Computed values

Q: What does r²SCAN+rVV10 shifted to the HSE06 gap give for triclinic C11H7NO6 (P-1)?
A: The refractive index at long wavelengths is 1.86, the electronic permittivity is 3.48, the refractive index at 589 nm is 1.98, the birefringence at long wavelengths is 0.576, the birefringence at 589 nm is 0.744 and the Abbe number is 7.9.

Task: estimate the r²SCAN result for Ca7Ni4Sn13 (P4/m).
Answer: interband ε2 (3 eV) 14 and interband ε2 (5 eV) 6.5

Task: estimate the r²SCAN+rVV10 result for monoclinic Ba2ThPuS6 (P21/c).
Answer: mean Bader basin volume (Ba) 27.5 Å³, mean Bader basin volume (Th) 20.6 Å³, mean Bader basin volume (Pu) 18.6 Å³ and mean Bader basin volume (S) 31.9 Å³

Q: What does r²SCAN give for IrGeP (Pmn21)?
A: The gap slope with pressure is -6.9 meV/GPa, the computed gap slope with log volume is 1.24 eV, the computed least direct gap slope with log volume is -1.58 eV and the hydrostatic bulk modulus is 181 GPa.

Task: estimate the r²SCAN result for Fe5Al2 (R-3m).
Answer: electrons per atom (filled shells, Fe 3d) 6.8, band centre from the Fermi level (filled shells, Fe 3d) -2.52 eV, electrons per atom (filled shells, Al 3p) 2.7 and band centre from the Fermi level (filled shells, Al 3p) -3.79 eV

Q: What does r²SCAN+U give for MnFeGaO4 (Imma)?
A: The elastic constant (C44) is 88.9 GPa, the elastic constant (C55) is 91.9 GPa and the elastic constant (C66) is 41.0 GPa.

Q: What does r²SCAN give for orthorhombic lithium potassium sulfate (KLiSO4) (Pna21)?
A: The electrons per atom (filled shells, K 3p) is 6.0, the band centre from the valence band top (filled shells, K 3p) is -11.09 eV, the electrons per atom (filled shells, S 3p) is 1.2, the band centre from the valence band top (filled shells, S 3p) is -5.89 eV, the electrons per atom (filled shells, O 2p) is 5.0 and the band centre from the valence band top (filled shells, O 2p) is -2.55 eV.

Q: What does r²SCAN give for triclinic Ba3Ga3N5 (P-1)?
A: The hole mass (at 4° from [111]) is 1.1 m_e, the hole mass (at 20° from a) is 2.2 m_e and the hole mass (at 4° from [01−1]) is 4.1 m_e.

Q: What does r²SCAN give for tetragonal Mn3CoAs2 (P-4m2)?
A: The states at the Fermi level per eV per atom of its element (Mn 3d) is 0.22, the states at the Fermi level per eV per atom of its element (Co 3d) is 0.75, the states at the Fermi level per eV per atom of its element (As 4s) is 0.008 and the states at the Fermi level per eV per atom of its element (As 4p) is 0.079.

Task: estimate the r²SCAN+rVV10 result for monoclinic Ca4PCl5 (C2/m).
Answer: mean Bader charge (Ca) 1.53 e, mean Bader charge (P) -2.00 e and mean Bader charge (Cl) -0.83 e

Q: What does r²SCAN give for orthorhombic perovskite calcium iridate?
A: The states at the Fermi level per eV per atom of its element (Ca 3d) is 0.028, the states at the Fermi level per eV per atom of its element (Ir 5d) is 0.94 and the states at the Fermi level per eV per atom of its element (O 2p) is 0.20.

Q: What does r²SCAN give for UVSe3 (Pnma)?
A: The other spins edge below the valence band top is 0.53 eV and the other spins edge above the conduction band bottom is 0.86 eV.

Q: What does r²SCAN give for monoclinic LaCuS2 (P21/c)?
A: The band centre from the valence band top (filled shells, S 3p) is -3.11 eV.

Task: estimate the r²SCAN result for orthorhombic YMnAl (Imma).
Answer: mean Bader basin volume (Y) 17.2 Å³, mean Bader basin volume (Mn) 21.3 Å³ and mean Bader basin volume (Al) 21.9 Å³

Task: estimate the HSE06 result for monoclinic AgAsO3 (C2/m).
Answer: computed least direct gap 1.99 eV and computed band gap with spin-orbit coupling 1.96 eV

Q: What does r²SCAN give for tetragonal Cu9Ga2Al (P4/mmm)?
A: The resistivity times mean free path along worst axis is 7.96 ×10⁻¹⁶ Ω m².

Task: estimate the r²SCAN+rVV10 result for Y3Se2S2 (C2/m).
Answer: interband ε2 (3 eV) 0.75 and interband ε2 (5 eV) 5.7

Task: estimate the r²SCAN result for Y3Pt3In2Sn (Amm2).
Answer: formation energy -1.15 eV/atom

Q: What does r²SCAN give for Ca3Sc2HfAs6 (C2/m)?
A: The permittivity at 633 nm (ε1) is 3.6 and the permittivity at 633 nm (ε2) is 9.8.

Task: estimate the r²SCAN result for orthorhombic Hf3Zr2Rh3 (Immm).
Answer: mean Bader charge (Hf) 1.35 e, mean Bader charge (Zr) 0.61 e and mean Bader charge (Rh) -1.76 e

Q: What does r²SCAN give for tetragonal FeCo2Al3 (P4/mmm)?
A: The formation energy is -0.43 eV/atom.

Q: What does r²SCAN give for monoclinic La6NiRu2 (C2/m)?
A: The quadrupole coupling size (Ru) is 49.4 MHz and the highest NQR line (Ru) is 14.2 MHz.

Task: estimate the r²SCAN result for rhombohedral Sc2Zn15Al2 (R-3m).
Answer: nearest neighbours (Zn–Zn) 2.47 Å, nearest neighbours (Al–Al) 2.60 Å and nearest neighbours (Sc–Al) 3.00 Å

Task: estimate the r²SCAN result for orthorhombic ordered Hf0.5Ti0.5Si (Pmn21).
Answer: interband ε2 (3 eV) 13 and interband ε2 (5 eV) 12

Task: estimate the r²SCAN result for tetragonal CrNi9In2 (P4/mmm).
Answer: site moments (Cr) 2.30 μB

Task: estimate the r²SCAN result for Y2PdAg (Fm-3m).
Answer: nearest neighbours (Y–Ag) 3.08 Å and nearest neighbours (Y–Pd) 3.08 Å

Q: What does r²SCAN give for orthorhombic LiMo2O5(AsO4) (Pmmn)?
A: The electrons per atom (filled shells, O 2p) is 4.8 and the band centre from the valence band top (filled shells, O 2p) is -2.32 eV.

Task: estimate the r²SCAN result for orthorhombic La3Ir2Pd2Sn4 (Immm).
Answer: states at the Fermi level 0.54 per eV per atom

Task: estimate the GW (G0W0 from HSE06) result for CaAgBi (P63mc).
Answer: computed band gap 0.13 eV

Q: What does r²SCAN shifted to the HSE06 gap give for orthorhombic Bi3NF6 (Pbcm)?
A: The refractive index at long wavelengths is 1.99, the electronic permittivity is 3.95, the refractive index at 589 nm is 2.04, the birefringence at long wavelengths is 0.074, the birefringence at 589 nm is 0.085 and the Abbe number is 28.

Task: estimate the r²SCAN+rVV10 result for AgSn3Te4 (I4/mmm).
Answer: states at the Fermi level 0.40 per eV per atom

Q: What does r²SCAN give for orthorhombic Ag2AlF5 (Immm)?
A: The shear modulus is 23.1 GPa, the Young's modulus is 62.8 GPa, the Poisson ratio is 0.36, the density is 5.43 g/cm³, the hydrostatic bulk modulus is 69.8 GPa and the universal anisotropy index is 1.8.